DFT results

formula, system, functional, remark, result
tetragonal P42/nmc ZrO₂ (100) film sandwiched between Rh(110) electrodes under short-circuit conditions, "8 cation planes thick, clamped to the polar phase's lattice, pseudocubic indices, fourfold axis in the plane along the polar phase's long axis, fcc Rh strained to fit the film, abrupt single-domain model, at the wider of its two interfaces", r2SCAN+rVV10, not checked against measurements; the film reconstructed here, areal density of contacts from the film's O to the electrode's Rh 7.5 per nm²; shortest length of contacts from the film's O to the electrode's Rh 1.99 Å; mean length of contacts from the film's O to the electrode's Rh 2.03 Å; areal density of contacts from the film's Zr to the electrode's Rh 15.0 per nm²; shortest length of contacts from the film's Zr to the electrode's Rh 2.87 Å; mean length of contacts from the film's Zr to the electrode's Rh 3.18 Å
tetragonal P42/nmc HfO₂ (100) film sandwiched between Rh(110) electrodes under short-circuit conditions, "8 cation planes thick, clamped to the polar phase's lattice, pseudocubic indices, fourfold axis in the plane along the polar phase's long axis, fcc Rh strained to fit the film, abrupt single-domain model, at the narrower of its two interfaces", r2SCAN+rVV10, not checked against measurements; the film reconstructed here, areal density of contacts from the film's O to the electrode's Rh 7.6 per nm²; shortest length of contacts from the film's O to the electrode's Rh 2.00 Å; mean length of contacts from the film's O to the electrode's Rh 2.04 Å; areal density of contacts from the film's Hf to the electrode's Rh 17.8 per nm²; shortest length of contacts from the film's Hf to the electrode's Rh 2.72 Å; mean length of contacts from the film's Hf to the electrode's Rh 3.24 Å